{"formula": "the gas-phase protolysis InH(CH3)2 + H2 → InH2(CH3) + CH4", "xc": "ωB97X-D3(BJ)", "length of the new indium–hydrogen bond in the first reaction product [angstrom]": 1.73, "Mayer bond order between the newly bonded In and H atoms in the first product": 0.94, "Hirshfeld charge of In in the first product [e]": 0.50, "r_H–C (new bond in product 2) [angstrom]": 1.10, "Mayer bond index for the H-C bond formed in the second product": 1.00}
{"formula": "gas-phase ligand-exchange reaction InF3 + SiH(CH3)3 → InHF2 + SiF(CH3)3", "xc": "ωB97X-D3(BJ)", "length of the new indium–hydrogen bond in the first reaction product [angstrom]": 1.68, "Mayer bond order between the newly bonded In and H atoms in the first product": 0.96, "Hirshfeld charge of In in the first product [e]": 0.80, "r_Si–F (new bond in product 2) [angstrom]": 1.62, "Mayer bond index for the Si-F bond formed in the second product": 1.07, "Hirshfeld charge on Si in the second product [e]": 0.45}